DFT results

With r²SCAN, we obtain for Al<sub>9</sub>NbTaW (space group No. 42) a lattice constant a of 5.403 Å, a lattice constant b of 8.439 Å and a lattice constant c of 16.21 Å. Calculations on a (001) thin film of SiTaZr (thickness: approx. 7 Å, indexing: ordered cell) with GGA-PBEsol yield a lattice constant a of 3.814 Å, a mean distance to the nearest neighbour of 2.721 Å and a height between the outermost atoms of 4.802 Å. With r²SCAN, we obtain for Na-site Sr in As<sub>2</sub>Au<sub>3</sub>KNa<sub>2</sub> (space group No. 166) (site fraction 1/8) a lattice constant a of 5.842 Å, a lattice constant c of 19.64 Å, a mean distance from the doped site to its 14 nearest neighbours of 3.448 Å and a change in volume per atom of 0.656 %. With r²SCAN, we obtain for Pt-site Si (site 2 of 2) in Ni3Ti-type Pt<sub>3</sub>Ti (site fraction 1/24) a lattice constant a of 5.546 Å, a lattice constant c of 9.033 Å and a change in volume per atom of -0.140 %. Calculations on Co substituting for Ni (next to 3 Al, 7 Ni and 2 Zn) in Ni4ZnAl (space group C2/m) (1 in 24) with r²SCAN yield a lattice constant a of 8.398 Å, a lattice constant b of 2.596 Å, a lattice constant c of 6.786 Å, a mean distance from the doped site to its 12 nearest neighbours of 2.522 Å and a change in volume per atom of 0.329 %. With r²SCAN, we obtain for La-site Lu in B<sub>4</sub>Co<sub>4</sub>La (space group No. 86) (site fraction 1/4) a lattice constant a of 7.025 Å, a lattice constant c of 3.771 Å, a mean distance from the doped site to its 16 nearest neighbours of 2.830 Å and a change in volume per atom of -1.687 %. With r²SCAN, we obtain for Sc-site Pb (site 2 of 3) in N<sub>6</sub>Sc<sub>5</sub>Y (space group No. 123) (site fraction 1/20) a lattice constant a of 3.253 Å, a lattice constant c of 13.71 Å, a mean distance from the doped site to its 6 nearest neighbours of 2.331 Å and a change in volume per atom of 0.759 %. Calculations on Co-site Ga (site 3 of 3) in Co<sub>4</sub>Mn<sub>3</sub>Pt (space group No. 115) (site fraction 1/16) with r²SCAN (remark: doubtful) yield a lattice constant a of 3.672 Å, a lattice constant c of 7.471 Å, a mean distance from the doped site to its 12 nearest neighbours of 2.588 Å and a change in volume per atom of 0.685 %.